DFT results

With transition-state theory on HSE06-D3(BJ)//r2SCAN+rVV10, we obtain for the etch step (*N)SiF3 + HF(g) + NH3(g) → *NH + NH3(g) + SiF4(g) (HF breaking the last Si-N back bond, with NH3 as the proton's relay; once the site has reacted with 2 HF) on non-crystalline Si3N4 with surface concentrations [NH2] = 4.3 nm⁻² and [NH] = 4.3 nm⁻² (at the Si that starts bonded to F at 1.57, F at 1.58, F at 1.59 and N at 1.68 Å, whose 1.68 Å bond breaks, 1.16 nm² cell) (remark: r2SCAN+rVV10 missed its lab check on barriers; a higher saddle may lie on the way; a lower path may exist; its edge-sharing tetrahedra may be unusually reactive; one patch of a glass that a learned potential made; one site of one small amorphous model; the reference surface relaxed to a lower form; the surface is metastable, as it has a lower form) a log10(k/s⁻¹) for barrier crossing from the adsorbed state at 25 °C of -30.1, a log10(k/s⁻¹) for barrier crossing from the adsorbed state at 250 °C of -12.1 and a log10(k/s⁻¹) for barrier crossing from the adsorbed state at 600 °C of -2.5.
With transition-state theory on rev-vdW-DF2//r2SCAN+rVV10, we obtain for the reaction O-WCl4* + BEt3 → O-WEtCl3* + BEt2Cl (ligand swap with a co-reactant; following O-H* + WCl5 → O-WCl4* + HCl; the grafted W is bonded to one O and one OH of the surface) on α-cristobalite SiO2(101) with 4.9 single silanols per nm² (1.63 nm² cell) (remark: not checked against measurements; the reference surface relaxed to a lower form) a log10(k/s⁻¹) from the adsorbed state at 100 °C of -0.4, a log10(k/s⁻¹) from the adsorbed state at 200 °C of 2.2, a log10(k/s⁻¹) from the adsorbed state at 300 °C of 4.0 and a log10(k/s⁻¹) from the adsorbed state at 400 °C of 5.2.